Calculated properties

Task: estimate the DFT-PBE result for B2 RhY (external pressure of 4 GPa).
Answer: DOS within ~0.2 eV of E_F 0.527 states/eV per atom and mean carrier speed at the Fermi energy 4.908 10⁵ m/s